Simulation summary

Task: estimate the DFT (r2SCAN) result for Ca-Zr co-doped wurtzite AlN with 16.7% Ca and 16.7% Zr on the cation sites ((0001) film, ε_xx = ε_yy = +2%, single SQS cell (Al32Ca8Zr8N48), single ferroelectric domain) (remark: the same calculation in r2SCAN+rVV10 missed its lab check).
Answer: piezoelectric constant d33,f of a clamped film (along its normal) 11.38 pm/V

Q: What does r²SCAN with HSE06 band edges give for As_i in Al7BN8 (Cm, no. 8) (ordered phase of the alloy) (remark: a lower state may be missing; a further charge may be stable)?
A: The highest stable charge is 3 e.